Relaxed structures from a DFT study of SiH3N(CH3)2 adsorbed on Si-terminated NbSi2(10-12) precovered with 16.3 F per nm²

They can include metastable forms and reference structures, such as a clean host or a free molecule. Learned potentials proposed many of the starting structures, and made any amorphous part.

A slab (F25Nb27Si60), relaxed in rev-vdW-DF2 with the first 45 atoms held:
112
Lattice="14.3393 0 0 -4.658 10.7008 0 0 0 22.5" pbc="T T F"
Si 10.837 1.617 6
Si 6.56 2.243 6.037
Si -0.275 5.184 6
Si 9.787 5.81 6.037
Si 2.952 8.751 6
Si -1.325 9.377 6.037
Si 13.782 0.504 6.487
Si 2.67 4.071 6.487
Si 5.897 7.638 6.487
Nb 8.364 0.541 6.881
Si 4.105 1.081 6.863
Nb 11.592 4.108 6.881
Si 7.332 4.648 6.863
Nb 0.479 7.674 6.881
Si 10.559 8.215 6.863
Nb 0.284 2.986 7.313
Nb 3.511 6.553 7.313
Nb 6.738 10.12 7.313
Nb 1.702 0.082 7.744
Nb 4.929 3.648 7.744
Nb 8.156 7.215 7.744
Si 9.119 3.031 7.763
Si -1.993 6.598 7.763
Si 1.234 10.165 7.763
Si 12.238 1.901 8.138
Si 1.126 5.468 8.138
Si 4.353 9.035 8.138
Si 6.803 2.023 8.588
Si 2.526 2.649 8.626
Si 10.03 5.59 8.588
Si 5.753 6.216 8.626
Si -1.082 9.157 8.588
Si 8.981 9.783 8.626
Si 9.748 0.911 9.076
Si -1.364 4.478 9.076
Si 1.863 8.045 9.076
Nb 4.331 0.947 9.47
Si 0.071 1.487 9.451
Nb 7.558 4.514 9.47
Si 3.298 5.054 9.451
Nb 10.785 8.081 9.47
Si 6.525 8.621 9.451
Nb 10.589 3.393 9.901
Nb -0.523 6.96 9.901
Nb 2.704 10.526 9.901
Nb 11.982 0.509 10.267
Si 5.114 3.392 10.346
Nb 0.892 4.067 10.34
Si 8.32 6.989 10.347
Nb 4.096 7.61 10.364
Si -2.778 10.569 10.415
Si 11.397 5.879 10.706
Si 8.19 2.308 10.771
Si 0.308 9.44 10.776
Si 1.676 6.502 11.038
Si 12.866 3.108 11.191
Si 5.996 6.011 11.19
Si 9.222 9.613 11.167
Si 4.95 10.169 11.217
Si 2.771 2.397 11.255
Si 8.949 4.932 11.649
Si 5.755 1.332 11.703
Si -2.144 8.467 11.665
Nb 3.595 4.896 11.934
Nb 0.262 1.355 12.044
Nb 6.793 8.516 11.972
Si 10.349 1.821 12.077
Si -0.857 5.517 12.086
Si 2.398 9.266 12.126
Nb 6.689 3.823 12.447
Nb 9.859 7.406 12.394
Nb 3.502 0.23 12.554
Si 12.319 0.052 12.817
Nb 11.135 4.439 12.831
Nb 8.005 0.817 12.944
Nb 0.081 7.921 12.88
Si 1.162 4.491 13.018
Si 2.78 7.144 12.987
Si 12.35 2.234 13.568
F 4.543 3.796 13.613
F 7.766 7.295 13.562
F 0.637 2.995 13.673
F 5.461 8.41 13.726
F 9.805 8.945 14.121
Si -3.965 10.549 14.123
Si 3.961 2.213 14.24
Si 7.113 5.752 14.193
Si 4.6 9.699 14.421
Si -2.904 6.723 14.504
F -2.39 10.105 14.467
Si 8.152 3.215 14.589
F 9.708 3.873 14.575
F -1.399 7.484 14.553
Si 0.371 10.352 14.644
F 6.577 0.271 14.727
Si 1.787 5.909 14.778
F 8.752 1.672 14.894
F 11.968 5.182 14.885
F 5.775 6.205 14.94
F 0.812 8.746 14.869
F 2.723 2.73 15.117
F 12.555 2.332 15.162
F 5.168 2.298 15.315
F 8.228 5.861 15.355
F 3.679 8.819 15.413
F 5.755 10.268 15.384
F 0.207 0.305 15.571
F 3.059 5.458 15.636
F 0.705 6.25 15.908
F 10.863 7.202 15.91
F 7.614 3.454 16.074
F -0.206 10.574 16.119

A slab (F25Nb27Si60), relaxed in rev-vdW-DF2 with the first 45 atoms held:
112
Lattice="14.3393 0 0 -4.658 10.7008 0 0 0 22.5" pbc="T T F"
Si 10.837 1.617 6
Si 6.56 2.243 6.037
Si -0.275 5.184 6
Si 9.787 5.81 6.037
Si 2.952 8.751 6
Si -1.325 9.377 6.037
Si 13.782 0.504 6.487
Si 2.67 4.071 6.487
Si 5.897 7.638 6.487
Nb 8.364 0.541 6.881
Si 4.105 1.081 6.863
Nb 11.592 4.108 6.881
Si 7.332 4.648 6.863
Nb 0.479 7.674 6.881
Si 10.559 8.215 6.863
Nb 0.284 2.986 7.313
Nb 3.511 6.553 7.313
Nb 6.738 10.12 7.313
Nb 1.702 0.082 7.744
Nb 4.929 3.648 7.744
Nb 8.156 7.215 7.744
Si 9.119 3.031 7.763
Si -1.993 6.598 7.763
Si 1.234 10.165 7.763
Si 12.238 1.901 8.138
Si 1.126 5.468 8.138
Si 4.353 9.035 8.138
Si 6.803 2.023 8.588
Si 2.526 2.649 8.626
Si 10.03 5.59 8.588
Si 5.753 6.216 8.626
Si -1.082 9.157 8.588
Si 8.981 9.783 8.626
Si 9.748 0.911 9.076
Si -1.364 4.478 9.076
Si 1.863 8.045 9.076
Nb 4.331 0.947 9.47
Si 0.071 1.487 9.451
Nb 7.558 4.514 9.47
Si 3.298 5.054 9.451
Nb 10.785 8.081 9.47
Si 6.525 8.621 9.451
Nb 10.589 3.393 9.901
Nb -0.523 6.96 9.901
Nb 2.704 10.526 9.901
Nb 11.978 0.505 10.248
Nb 0.874 4.06 10.307
Si 5.113 3.416 10.36
Si 8.315 6.997 10.35
Nb 4.094 7.617 10.391
Si -2.747 10.56 10.408
Si 8.236 2.294 10.785
Si 11.441 5.876 10.758
Si 0.338 9.414 10.828
Si 12.823 3.02 11.105
Si 1.656 6.511 11.096
Si 9.231 9.617 11.143
Si 5.997 6.04 11.219
Si 4.934 10.183 11.225
Si 2.773 2.422 11.302
Si 8.989 4.938 11.646
Si 5.767 1.339 11.683
Si -2.09 8.447 11.678
Nb 0.294 1.368 12.011
Nb 3.526 4.937 11.958
Nb 6.833 8.592 12.002
Si 10.429 1.871 12.136
Si -0.775 5.443 12.127
Si 2.467 9.207 12.097
Nb 6.711 3.833 12.438
Nb 9.877 7.423 12.388
Nb 3.517 0.226 12.537
Si 12.408 0.219 12.775
Nb 8.019 0.822 12.949
Si 1.033 3.852 12.893
Nb 11.198 4.384 12.879
Nb 0.176 7.823 12.956
Si 2.923 7.147 13.14
F 7.817 7.325 13.543
Si 13.106 2.752 13.64
F 4.534 3.818 13.62
F 5.715 8.677 13.922
F 9.83 9.01 14.065
Si -3.964 10.631 14.126
Si 3.981 2.221 14.223
Si 7.149 5.781 14.162
F -2.381 10.183 14.442
Si 1.106 5.637 14.465
Si 11.359 6.815 14.538
Si 4.924 10.051 14.527
Si 8.124 3.243 14.617
F 9.704 3.812 14.601
F -1.45 7.5 14.581
F 3.427 7.726 14.57
Si 0.377 10.298 14.636
F 6.583 0.205 14.7
F 11.768 5.244 14.917
F 5.816 6.257 14.895
F 0.815 8.702 14.934
F 10.908 0.188 14.982
F 8.61 1.68 14.973
F 2.693 2.673 15.069
F 13.11 2.562 15.239
F 5.171 2.303 15.313
F 8.279 5.881 15.312
F 2.408 5.463 15.407
F 0.206 0.275 15.601
F -0.041 5.399 15.574
F 10.803 7.329 15.938
F 4.37 9.626 15.957
F 7.564 3.551 16.08
F -0.216 10.579 16.093

A slab (F25Nb27Si60), relaxed in rev-vdW-DF2 with the first 45 atoms held:
112
Lattice="14.3393 0 0 -4.658 10.7008 0 0 0 22.5" pbc="T T F"
Si 10.837 1.617 6
Si 6.56 2.243 6.037
Si -0.275 5.184 6
Si 9.787 5.81 6.037
Si 2.952 8.751 6
Si -1.325 9.377 6.037
Si 13.782 0.504 6.487
Si 2.67 4.071 6.487
Si 5.897 7.638 6.487
Nb 8.364 0.541 6.881
Si 4.105 1.081 6.863
Nb 11.592 4.108 6.881
Si 7.332 4.648 6.863
Nb 0.479 7.674 6.881
Si 10.559 8.215 6.863
Nb 0.284 2.986 7.313
Nb 3.511 6.553 7.313
Nb 6.738 10.12 7.313
Nb 1.702 0.082 7.744
Nb 4.929 3.648 7.744
Nb 8.156 7.215 7.744
Si 9.119 3.031 7.763
Si -1.993 6.598 7.763
Si 1.234 10.165 7.763
Si 12.238 1.901 8.138
Si 1.126 5.468 8.138
Si 4.353 9.035 8.138
Si 6.803 2.023 8.588
Si 2.526 2.649 8.626
Si 10.03 5.59 8.588
Si 5.753 6.216 8.626
Si -1.082 9.157 8.588
Si 8.981 9.783 8.626
Si 9.748 0.911 9.076
Si -1.364 4.478 9.076
Si 1.863 8.045 9.076
Nb 4.331 0.947 9.47
Si 0.071 1.487 9.451
Nb 7.558 4.514 9.47
Si 3.298 5.054 9.451
Nb 10.785 8.081 9.47
Si 6.525 8.621 9.451
Nb 10.589 3.393 9.901
Nb -0.523 6.96 9.901
Nb 2.704 10.526 9.901
Nb 11.979 0.492 10.259
Si 5.137 3.415 10.34
Nb 0.867 4.043 10.271
Nb 4.096 7.627 10.346
Si 8.328 7.003 10.363
Si -2.784 10.575 10.387
Si 8.213 2.292 10.784
Si 11.436 5.866 10.766
Si 0.324 9.403 10.835
Si 1.662 6.453 11.045
Si 12.827 3.015 11.196
Si 6.017 6.03 11.175
Si 4.927 10.16 11.211
Si 2.805 2.481 11.271
Si 9.211 9.625 11.277
Si 5.769 1.332 11.689
Si 8.983 4.909 11.653
Si -2.105 8.473 11.68
Nb 0.318 1.422 12.034
Nb 3.641 4.936 11.955
Nb 6.777 8.546 11.972
Si 10.364 1.824 12.068
Si -0.763 5.403 12.07
Si 2.451 9.214 12.098
Nb 6.698 3.827 12.43
Nb 9.938 7.4 12.435
Nb 3.488 0.256 12.471
Si 12.269 0.172 12.814
Si 1.317 3.935 12.778
Nb 7.996 0.786 12.943
Nb 11.175 4.325 12.867
Si 2.777 7.111 12.984
Nb 0.145 7.766 12.956
F 1.367 0.206 13.616
F 4.573 3.796 13.622
F 7.784 7.327 13.562
F 5.472 8.419 13.731
Si 12.358 2.228 14.003
Si 3.951 2.211 14.216
Si 7.137 5.77 14.175
Si -3.916 9.333 14.206
F -0.329 2.275 14.304
Si 4.546 9.656 14.438
Si 1.112 5.609 14.49
Si 8.094 3.19 14.603
F 9.653 3.8 14.585
Si 11.33 6.668 14.575
F -1.445 7.284 14.582
Si 0.229 10.269 14.64
F 6.442 0.184 14.676
F 8.614 1.626 14.932
F 11.818 5.083 14.866
F 5.799 6.2 14.937
F 0.693 8.679 14.942
F 2.661 2.717 15.029
F 9.156 9.869 15.036
F 5.107 2.27 15.34
F 8.262 5.863 15.328
F 3.592 8.72 15.341
F -2.746 9.366 15.318
F 2.415 5.632 15.447
F 11.79 2.034 15.49
F 5.639 10.206 15.47
F -0.001 5.151 15.556
F 10.789 6.957 16.049
F 7.538 3.483 16.07
F -0.336 10.568 16.103

A slab (C2F25H9NNb27Si61), relaxed in rev-vdW-DF2 with the first 45 atoms held:
125
Lattice="14.3393 0 0 -4.658 10.7008 0 0 0 27.5" pbc="T T F"
Si 10.837 1.617 6
Si 6.56 2.243 6.037
Si -0.275 5.184 6
Si 9.787 5.81 6.037
Si 2.952 8.751 6
Si -1.325 9.377 6.037
Si 13.782 0.504 6.487
Si 2.67 4.071 6.487
Si 5.897 7.638 6.487
Nb 8.364 0.541 6.881
Si 4.105 1.081 6.863
Nb 11.592 4.108 6.881
Si 7.332 4.648 6.863
Nb 0.479 7.674 6.881
Si 10.559 8.215 6.863
Nb 0.284 2.986 7.313
Nb 3.511 6.553 7.313
Nb 6.738 10.12 7.313
Nb 1.702 0.082 7.744
Nb 4.929 3.648 7.744
Nb 8.156 7.215 7.744
Si 9.119 3.031 7.763
Si -1.993 6.598 7.763
Si 1.234 10.165 7.763
Si 12.238 1.901 8.138
Si 1.126 5.468 8.138
Si 4.353 9.035 8.138
Si 6.803 2.023 8.588
Si 2.526 2.649 8.626
Si 10.03 5.59 8.588
Si 5.753 6.216 8.626
Si -1.082 9.157 8.588
Si 8.981 9.783 8.626
Si 9.748 0.911 9.076
Si -1.364 4.478 9.076
Si 1.863 8.045 9.076
Nb 4.331 0.947 9.47
Si 0.071 1.487 9.451
Nb 7.558 4.514 9.47
Si 3.298 5.054 9.451
Nb 10.785 8.081 9.47
Si 6.525 8.621 9.451
Nb 10.589 3.393 9.901
Nb -0.523 6.96 9.901
Nb 2.704 10.526 9.901
Nb 11.982 0.508 10.268
Si 5.114 3.392 10.347
Nb 0.893 4.067 10.34
Si 8.319 6.988 10.347
Nb 4.096 7.61 10.365
Si -2.779 10.568 10.414
Si 11.395 5.879 10.706
Si 8.187 2.309 10.772
Si 0.307 9.441 10.774
Si 1.677 6.501 11.037
Si 12.869 3.107 11.184
Si 5.996 6.01 11.191
Si 9.223 9.611 11.166
Si 4.95 10.17 11.218
Si 2.77 2.397 11.255
Si 8.948 4.932 11.65
Si 5.755 1.333 11.704
Si -2.145 8.466 11.668
Nb 3.593 4.893 11.935
Nb 0.263 1.353 12.045
Nb 6.79 8.513 11.972
Si 10.344 1.822 12.074
Si -0.861 5.516 12.085
Si 2.395 9.271 12.127
Nb 9.858 7.405 12.397
Nb 6.688 3.823 12.451
Nb 3.501 0.23 12.555
Si 12.321 0.042 12.817
Nb 11.133 4.433 12.828
Nb 8.006 0.819 12.947
Nb 0.083 7.922 12.875
Si 1.159 4.5 13.022
Si 2.795 7.152 12.977
Si 12.351 2.228 13.541
F 4.531 3.793 13.622
F 7.763 7.296 13.566
F 0.637 3.001 13.678
F 5.461 8.412 13.735
F 9.799 8.942 14.131
Si -3.964 10.543 14.119
Si 3.952 2.211 14.243
Si 7.113 5.754 14.195
Si 4.6 9.702 14.427
Si -2.897 6.717 14.493
F -2.393 10.092 14.473
Si 8.152 3.217 14.589
F 9.708 3.877 14.577
F -1.388 7.469 14.559
Si 0.37 10.354 14.64
F 6.574 0.277 14.734
Si 1.821 5.922 14.764
F 8.752 1.676 14.901
F 11.975 5.174 14.892
F 0.816 8.749 14.863
F 5.781 6.208 14.955
F 12.561 2.313 15.143
F 2.713 2.712 15.136
F 5.154 2.297 15.327
F 8.232 5.866 15.36
F 3.678 8.822 15.421
F 5.749 10.265 15.405
F 0.214 0.297 15.577
F 3.079 5.432 15.629
F 0.773 6.308 15.922
F 10.882 7.187 15.914
F 7.618 3.459 16.078
F -0.206 10.564 16.12
H 0.116 3.73 16.4
H 10.669 2.973 17.156
H 0.094 2.203 17.314
C 0.023 3.292 17.415
H -1.324 5.703 17.429
H 12.197 1.232 17.958
N -1.223 3.673 18.044
H 0.881 3.657 18.007
Si 11.725 2.626 18.159
C -1.348 5.085 18.346
H -2.29 5.289 18.873
H -0.511 5.42 18.986
H 11.127 2.821 19.512

A slab (C2F25H9NNb27Si61), relaxed in rev-vdW-DF2 with the first 45 atoms held:
125
Lattice="14.3393 0 0 -4.658 10.7008 0 0 0 27.5" pbc="T T F"
Si 10.837 1.617 6
Si 6.56 2.243 6.037
Si -0.275 5.184 6
Si 9.787 5.81 6.037
Si 2.952 8.751 6
Si -1.325 9.377 6.037
Si 13.782 0.504 6.487
Si 2.67 4.071 6.487
Si 5.897 7.638 6.487
Nb 8.364 0.541 6.881
Si 4.105 1.081 6.863
Nb 11.592 4.108 6.881
Si 7.332 4.648 6.863
Nb 0.479 7.674 6.881
Si 10.559 8.215 6.863
Nb 0.284 2.986 7.313
Nb 3.511 6.553 7.313
Nb 6.738 10.12 7.313
Nb 1.702 0.082 7.744
Nb 4.929 3.648 7.744
Nb 8.156 7.215 7.744
Si 9.119 3.031 7.763
Si -1.993 6.598 7.763
Si 1.234 10.165 7.763
Si 12.238 1.901 8.138
Si 1.126 5.468 8.138
Si 4.353 9.035 8.138
Si 6.803 2.023 8.588
Si 2.526 2.649 8.626
Si 10.03 5.59 8.588
Si 5.753 6.216 8.626
Si -1.082 9.157 8.588
Si 8.981 9.783 8.626
Si 9.748 0.911 9.076
Si -1.364 4.478 9.076
Si 1.863 8.045 9.076
Nb 4.331 0.947 9.47
Si 0.071 1.487 9.451
Nb 7.558 4.514 9.47
Si 3.298 5.054 9.451
Nb 10.785 8.081 9.47
Si 6.525 8.621 9.451
Nb 10.589 3.393 9.901
Nb -0.523 6.96 9.901
Nb 2.704 10.526 9.901
Nb 11.983 0.509 10.267
Si 5.112 3.393 10.348
Nb 0.892 4.068 10.338
Si 8.319 6.987 10.347
Nb 4.095 7.61 10.366
Si -2.78 10.568 10.411
Si 11.395 5.879 10.709
Si 8.19 2.31 10.773
Si 0.311 9.442 10.774
Si 1.677 6.503 11.038
Si 12.865 3.108 11.186
Si 5.994 6.011 11.193
Si 9.22 9.611 11.166
Si 4.95 10.169 11.217
Si 2.768 2.398 11.251
Si 5.757 1.333 11.702
Si 8.951 4.931 11.65
Si -2.145 8.467 11.665
Nb 3.584 4.894 11.936
Nb 0.261 1.356 12.039
Nb 6.792 8.516 11.972
Si 10.35 1.82 12.077
Si -0.856 5.514 12.088
Si 2.404 9.261 12.125
Nb 9.858 7.406 12.397
Nb 3.502 0.232 12.549
Nb 6.689 3.824 12.45
Si 12.312 0.056 12.814
Nb 11.138 4.433 12.833
Nb 8.008 0.816 12.944
Nb 0.079 7.925 12.874
Si 1.16 4.51 13.044
Si 2.776 7.138 12.997
Si 12.343 2.234 13.576
F 4.525 3.798 13.622
F 7.762 7.297 13.566
F 0.651 2.986 13.654
F 5.46 8.41 13.732
F 9.794 8.947 14.127
Si -3.96 10.543 14.097
Si 3.961 2.21 14.231
Si 7.11 5.755 14.194
Si 4.599 9.698 14.425
Si -2.899 6.728 14.497
F -2.394 10.092 14.47
Si 8.153 3.217 14.587
F 9.709 3.877 14.585
F -1.386 7.473 14.557
Si 0.37 10.367 14.633
F 6.577 0.282 14.73
Si 1.798 5.918 14.81
F 8.756 1.676 14.897
F 11.966 5.185 14.894
F 0.814 8.765 14.851
F 5.776 6.207 14.952
F 2.725 2.685 15.14
F 12.511 2.289 15.187
F 5.169 2.3 15.31
F 8.225 5.867 15.361
F 3.676 8.819 15.419
F 5.749 10.257 15.406
F 0.213 0.311 15.552
F 3.063 5.415 15.656
F 10.88 7.21 15.912
H 0.468 3.813 16.02
F 0.807 6.439 15.964
F 7.62 3.455 16.077
F -0.207 10.577 16.115
Si 0.139 3.826 17.49
H 13.088 0.662 17.551
H -1.177 4.497 17.665
H 1.341 0.625 17.764
H 12.265 2.155 18.074
N 0.026 2.238 18.175
H 1.254 4.535 18.177
C 13.121 1.498 18.272
H 2.114 2.097 18.414
C 1.218 1.465 18.471
H 13.01 1.073 19.286
H 1.157 1.039 19.489

A slab (C2F25H9NNb27Si61), relaxed in rev-vdW-DF2 with the first 45 atoms held:
125
Lattice="14.3393 0 0 -4.658 10.7008 0 0 0 27.5" pbc="T T F"
Si 10.837 1.617 6
Si 6.56 2.243 6.037
Si -0.275 5.184 6
Si 9.787 5.81 6.037
Si 2.952 8.751 6
Si -1.325 9.377 6.037
Si 13.782 0.504 6.487
Si 2.67 4.071 6.487
Si 5.897 7.638 6.487
Nb 8.364 0.541 6.881
Si 4.105 1.081 6.863
Nb 11.592 4.108 6.881
Si 7.332 4.648 6.863
Nb 0.479 7.674 6.881
Si 10.559 8.215 6.863
Nb 0.284 2.986 7.313
Nb 3.511 6.553 7.313
Nb 6.738 10.12 7.313
Nb 1.702 0.082 7.744
Nb 4.929 3.648 7.744
Nb 8.156 7.215 7.744
Si 9.119 3.031 7.763
Si -1.993 6.598 7.763
Si 1.234 10.165 7.763
Si 12.238 1.901 8.138
Si 1.126 5.468 8.138
Si 4.353 9.035 8.138
Si 6.803 2.023 8.588
Si 2.526 2.649 8.626
Si 10.03 5.59 8.588
Si 5.753 6.216 8.626
Si -1.082 9.157 8.588
Si 8.981 9.783 8.626
Si 9.748 0.911 9.076
Si -1.364 4.478 9.076
Si 1.863 8.045 9.076
Nb 4.331 0.947 9.47
Si 0.071 1.487 9.451
Nb 7.558 4.514 9.47
Si 3.298 5.054 9.451
Nb 10.785 8.081 9.47
Si 6.525 8.621 9.451
Nb 10.589 3.393 9.901
Nb -0.523 6.96 9.901
Nb 2.704 10.526 9.901
Nb 11.983 0.509 10.267
Si 5.113 3.393 10.348
Nb 0.892 4.068 10.338
Si 8.319 6.987 10.348
Nb 4.095 7.61 10.366
Si -2.78 10.568 10.411
Si 11.395 5.879 10.71
Si 8.19 2.31 10.773
Si 0.311 9.442 10.774
Si 1.677 6.503 11.038
Si 12.865 3.107 11.186
Si 5.994 6.011 11.193
Si 9.22 9.611 11.167
Si 4.95 10.169 11.217
Si 2.768 2.398 11.251
Si 5.758 1.334 11.702
Si 8.951 4.931 11.65
Si -2.145 8.467 11.664
Nb 3.585 4.894 11.936
Nb 0.261 1.357 12.039
Nb 6.792 8.517 11.972
Si 10.35 1.82 12.077
Si -0.856 5.514 12.089
Si 2.404 9.261 12.125
Nb 9.858 7.406 12.397
Nb 3.502 0.232 12.549
Nb 6.689 3.824 12.45
Si 12.311 0.058 12.815
Nb 11.138 4.433 12.833
Nb 8.008 0.816 12.944
Nb 0.079 7.925 12.874
Si 1.16 4.51 13.045
Si 2.776 7.138 12.996
Si 12.344 2.235 13.579
F 4.525 3.798 13.622
F 7.762 7.297 13.566
F 0.652 2.987 13.654
F 5.46 8.41 13.732
F 9.794 8.947 14.126
Si -3.959 10.543 14.095
Si 3.961 2.21 14.23
Si 7.11 5.755 14.194
Si 4.599 9.698 14.425
Si -2.899 6.728 14.497
F -2.393 10.091 14.469
Si 8.154 3.217 14.587
F 9.709 3.878 14.585
F -1.385 7.474 14.557
Si 0.37 10.368 14.633
F 6.577 0.282 14.731
Si 1.798 5.919 14.811
F 8.756 1.676 14.897
F 11.966 5.186 14.895
F 0.814 8.766 14.851
F 5.776 6.207 14.952
F 2.726 2.685 15.14
F 12.514 2.288 15.189
F 5.169 2.3 15.311
F 8.225 5.867 15.362
F 3.675 8.818 15.419
F 5.748 10.257 15.406
F 0.215 0.311 15.55
F 3.063 5.416 15.656
F 10.88 7.211 15.912
H 0.475 3.822 16.017
F 0.809 6.444 15.965
F 7.62 3.455 16.077
F -0.207 10.578 16.115
Si 0.169 3.826 17.493
H 13.146 0.647 17.573
H 1.402 0.63 17.732
H -1.151 4.482 17.69
H 12.321 2.134 18.111
N 0.082 2.233 18.172
H 1.287 4.543 18.165
C 13.186 1.484 18.293
C 1.287 1.47 18.442
H 2.177 2.109 18.363
H 13.098 1.058 19.309
H 1.253 1.044 19.461

A slab (C2F25H9NNb27Si61), relaxed in rev-vdW-DF2 with the first 45 atoms held:
125
Lattice="14.3393 0 0 -4.658 10.7008 0 0 0 27.5" pbc="T T F"
Si 10.837 1.617 6
Si 6.56 2.243 6.037
Si -0.275 5.184 6
Si 9.787 5.81 6.037
Si 2.952 8.751 6
Si -1.325 9.377 6.037
Si 13.782 0.504 6.487
Si 2.67 4.071 6.487
Si 5.897 7.638 6.487
Nb 8.364 0.541 6.881
Si 4.105 1.081 6.863
Nb 11.592 4.108 6.881
Si 7.332 4.648 6.863
Nb 0.479 7.674 6.881
Si 10.559 8.215 6.863
Nb 0.284 2.986 7.313
Nb 3.511 6.553 7.313
Nb 6.738 10.12 7.313
Nb 1.702 0.082 7.744
Nb 4.929 3.648 7.744
Nb 8.156 7.215 7.744
Si 9.119 3.031 7.763
Si -1.993 6.598 7.763
Si 1.234 10.165 7.763
Si 12.238 1.901 8.138
Si 1.126 5.468 8.138
Si 4.353 9.035 8.138
Si 6.803 2.023 8.588
Si 2.526 2.649 8.626
Si 10.03 5.59 8.588
Si 5.753 6.216 8.626
Si -1.082 9.157 8.588
Si 8.981 9.783 8.626
Si 9.748 0.911 9.076
Si -1.364 4.478 9.076
Si 1.863 8.045 9.076
Nb 4.331 0.947 9.47
Si 0.071 1.487 9.451
Nb 7.558 4.514 9.47
Si 3.298 5.054 9.451
Nb 10.785 8.081 9.47
Si 6.525 8.621 9.451
Nb 10.589 3.393 9.901
Nb -0.523 6.96 9.901
Nb 2.704 10.526 9.901
Nb 11.982 0.51 10.27
Si 5.114 3.393 10.346
Nb 0.892 4.066 10.339
Si 8.319 6.989 10.347
Nb 4.096 7.611 10.364
Si -2.779 10.569 10.415
Si 11.399 5.877 10.706
Si 8.191 2.309 10.771
Si 0.306 9.441 10.775
Si 1.676 6.5 11.036
Si 12.865 3.103 11.189
Si 5.997 6.014 11.19
Si 9.219 9.614 11.168
Si 4.95 10.17 11.217
Si 2.771 2.4 11.257
Si 8.953 4.932 11.649
Si 5.754 1.333 11.701
Si -2.142 8.467 11.664
Nb 3.595 4.897 11.936
Nb 0.262 1.353 12.046
Nb 6.791 8.518 11.971
Si 10.348 1.821 12.078
Si -0.855 5.515 12.087
Si 2.395 9.265 12.124
Nb 6.69 3.825 12.448
Nb 9.864 7.404 12.39
Nb 3.501 0.233 12.556
Si 12.309 0.055 12.823
Nb 11.139 4.431 12.831
Nb 8.001 0.818 12.94
Nb 0.084 7.922 12.878
Si 1.165 4.482 13.015
Si 2.781 7.144 12.983
Si 12.349 2.232 13.578
F 4.544 3.8 13.619
F 7.767 7.299 13.561
F 0.64 2.989 13.677
F 5.464 8.409 13.742
F 9.823 8.939 14.11
Si -3.962 10.548 14.12
Si 3.96 2.218 14.24
Si 7.128 5.753 14.176
Si 4.567 9.687 14.406
Si -2.898 6.717 14.493
F -2.388 10.109 14.479
Si 8.154 3.214 14.583
F 9.713 3.861 14.582
F -1.397 7.481 14.556
Si 0.366 10.352 14.643
F 6.571 0.272 14.734
Si 1.775 5.912 14.767
F 8.74 1.669 14.901
F 11.971 5.178 14.889
F 0.805 8.746 14.876
F 5.813 6.207 14.975
F 2.727 2.738 15.127
F 12.553 2.314 15.178
F 5.165 2.304 15.324
F 8.26 5.857 15.335
F 3.636 8.788 15.382
F 5.672 10.256 15.433
F 0.203 0.277 15.581
F 3.055 5.486 15.639
F 0.698 6.233 15.914
F 10.868 7.189 15.908
H 7.917 8.702 15.977
F 7.624 3.463 16.076
F -0.204 10.575 16.124
H 4.744 7.177 17.348
Si 7.85 8.687 17.471
H 6.585 5.436 17.649
H 5.078 8.834 17.93
H 7.397 10.026 17.936
H 9.185 8.315 18.013
N 6.709 7.509 18.068
C 5.284 7.771 18.11
H 8.158 5.995 18.278
C 7.073 6.136 18.353
H 4.871 7.496 19.098
H 6.749 5.855 19.373
